NaLi2AlF6 (space group R3); r²SCAN; formation energy: -3.4 eV per atom
ordered PdIn0.5Ga0.5 (space group Fm-3m, No. 225); r²SCAN; formation energy: -0.5 eV per atom
La1 Pt1 (space group Pnma, No. 62); GGA-PBE; formation energy: -1.2 eV per atom; vs experiment: La1 Pt1 (Cmcm): formation enthalpy = -199 kJ/mol (298 K, high temperature calorimetry)
Cr1 F6 Sn1 (space group I4/mmm, No. 139); r²SCAN+U; formation energy: -2.7 eV per atom
Al3 N1 O3 (space group R-3m, No. 166); HSE; formation energy: -2.6 eV per atom
yttrium monobromide (YBr) (space group P21/m, No. 11); r²SCAN+rVV10; formation energy: -1.4 eV per atom
Li3 Mn1 Ni2 O6 (space group C2, No. 5); r²SCAN+U; formation energy: -1.8 eV per atom
YCu3Ni4O12 (space group Im-3); r²SCAN; formation energy: -1.3 eV per atom
Cd4 Cu3 O12 Th1 (space group Im-3, No. 204); r²SCAN; formation energy: -1.1 eV per atom
Ba2 Ir1 Ni1 O6 (space group C2/m, No. 12); r²SCAN+U; formation energy: -2.0 eV per atom
Al2 Sc1 (space group P63/mmc, No. 194); GGA-PBE; formation energy: -0.5 eV per atom; vs experiment: Al2 Sc1 (Fd-3m): formation enthalpy = -141.6 kJ/mol (reaction calorimetry)
Al6 Nb1 Ti2 Zn1 (space group Cmmm, No. 65), no spin; r²SCAN; formation energy: -0.4 eV per atom
La2MgBeS5 (space group Cmc21); GGA-PBE; formation energy: -1.8 eV per atom
O6 Rb1 Ru2 (space group Fd-3m, No. 227); r²SCAN; formation energy: -1.2 eV per atom
Cr2 K1 O8 Si2 (space group C2/m, No. 12); r²SCAN; formation energy: -2.5 eV per atom
Ba1 Mg5 P4 (space group P21/m, No. 11); r²SCAN+rVV10; formation energy: -0.9 eV per atom
L12 TiZn3 (space group Pm-3m); GGA-PBE; formation energy: -0.2 eV per atom
B1 C2 Sc2 (space group I4/mmm, No. 139); r²SCAN+rVV10; formation energy: -0.7 eV per atom
C4 Lu1 Re1 Sc2 (space group Immm, No. 71); r²SCAN; formation energy: -0.5 eV per atom
Fe6 Ga6 Sc1 (space group Immm, No. 71); GGA-PBE; formation energy: -0.3 eV per atom
TiBeP (space group Pnma); r²SCAN; formation energy: -0.7 eV per atom
Ba1 F1 In1 Pd2 (space group P4/nmm, No. 129); r²SCAN+rVV10; formation energy: -1.5 eV per atom
Co1 Ge1 Zn1 (space group Fddd, No. 70); r²SCAN; formation energy: 0.0 eV per atom
LiAg3ZnAl (space group I4/mmm); r²SCAN; formation energy: -0.2 eV per atom